Calculated properties

| Compound | Symmetry | Functional | Compression modulus [GPa] |
|---|---|---|---|
| Ba2CoMnAl2F14 | C2/c | r2SCAN+U | 77 |